DFT results

| compound | space group | functional | reflectance (450 nm) [%] | reflectance (550 nm) [%] | reflectance (633 nm) [%] | reflectance (650 nm) [%] |
|---|---|---|---|---|---|---|
| NiLaPO | P4/nmm, #129 | r2SCAN meta-GGA | 28 | 26 | 31 | 34 |